| formula | symmetry | system | functional | result |
|---|---|---|---|---|
| Ti6MoCo5 | Immm | (123) surface | r²SCAN | γ<sub>surf</sub> 2.39 J/m² |
| (10-12) Al<sub>2</sub>MgSi<sub>2</sub> surface | P-3m1, trigonal | - | r²SCAN | γ<sub>surf</sub> 0.78 J/m² |
| Cs2Bi8Se13 | P21/m | - | r2SCAN+rVV10 | formation enthalpy -0.63 eV per atom |
| BN | Fmm2, orthorhombic | - | a fit to the RPA's screening (on r2SCAN's bands) | reciprocal screening length 1.42 Å⁻¹ |